Computed values

Formula & Case & Functional & Remark & Result \\
\hline
polar orthorhombic (Pca21) ZrO2 with Al on 3.12% of the cation sites, Ga on 3.12% of the cation sites and compensating vacancies on 1.56% of the O sites & stress-free, one quasi-random Zr30AlGaO63 cell, single domain, axis 1 the long one and 3 along the polarization as counted from fluorite & r2SCAN meta-GGA & not checked against measurements & e31 -1.53 C/m²; e32 -1.92 C/m²; e15 -0.23 C/m²; e24 1.08 C/m² \\
wurtzite AlN with Sc on 41.7% of the cation sites & (0001) film at 0% biaxial strain, one quasi-random Al28Sc20N48 cell, single domain & DFT-LDA & not checked against measurements & e31 -0.91 C/m²; e15 -0.20 C/m²; piezoelectric stress constant e31,f of a clamped thin film -4.74 C/m² \\